{"compound": "a free-standing (110) film of 6 cation layers cut from rutile (P42/mnm) GeO2", "system": "2×1 cell, bare, doped with 2 N for O and 1 O vacancy per 36 Å² cell, dopants in the middle layers", "method": "r²SCAN+rVV10", "remark": "not checked against measurements", "N dopant formation energy with NH3 as the source and H2O as the sink [eV per N]": 2.672, "absolute value of the change in the vacuum potential jump on dopant incorporation [eV]": 0.01}
{"compound": "isolated slab with 6 metal-atom layers built from bulk antipolar Pbca HfO2 in the (001) orientation", "system": "indexed on a 10.0 × 5.2 × 5.0 Å cell, bare, doped with 2 N for O and 1 O vacancy per 52 Å² cell, dopants in the middle layers", "method": "r²SCAN+rVV10", "remark": "not checked against measurements; includes a rearrangement of a face", "N dopant formation energy with NH3 as the source and H2O as the sink [eV per N]": 3.290, "absolute value of the change in the vacuum potential jump on dopant incorporation [eV]": 2.30}
{"compound": "isolated slab with 6 metal-atom layers built from bulk antipolar Pbca Hf0.5Zr0.5O2 in the (001) orientation", "system": "indexed on a 10.0 × 5.2 × 5.1 Å cell, Hf and Zr in alternate planes, bare, doped with 2 N for O and 1 O vacancy per 53 Å² cell, dopants in the middle layers", "method": "one-shot HSE06 on r²SCAN+rVV10 orbitals and geometries", "remark": "not checked against measurements; the doped film is only metastable; includes a lasting rearrangement of the host; includes a rearrangement of a face", "N dopant formation energy with NH3 as the source and H2O as the sink [eV per N]": 2.688}
{"compound": "6-cation-layer unsupported (101) slab of anatase TiO2 (space group I41/amd)", "system": "2×1 cell, bare, doped with 1 N for O and 1 F for O per 39 Å² cell, dopants in the outermost cation layer", "method": "LDA on r²SCAN+rVV10 geometries", "remark": "not checked against measurements", "nitrogen dissolution energy (HF + NH3 in, H2O out) [eV per N]": 1.099, "doping-induced shift of the dopant-side vacuum level relative to the far-side vacuum level [eV]": -0.05}
{"compound": "slab model of the monoclinic ZrO2 (-111) surface (P21/c, free-standing, 6 cation layers)", "system": "with 2 H2O taken up on each face, doped with 2 N for O and 1 O vacancy per 44 Å² cell, dopants in the second cation layer", "method": "r²SCAN on r²SCAN+rVV10 geometries", "remark": "not checked against measurements", "N dopant formation energy with NH3 as the source and H2O as the sink [eV per N]": 3.150}